Simulation summary

CaSi (Cmcm), 0.2 at.% excess Si
functional: r2SCAN + dilute-defect thermodynamics
remark: this method missed its lab check on diffusion in compounds; uses lower magnetic states in which it wasn't relaxed
effective activation energy for Ca vacancy-mediated diffusion along the a axis at 300 °C (formation + migration): 1.52 eV
Q_eff (E_f + E_m) for diffusion via Ca interstitials, ∥ a, 300 °C: 5.78 eV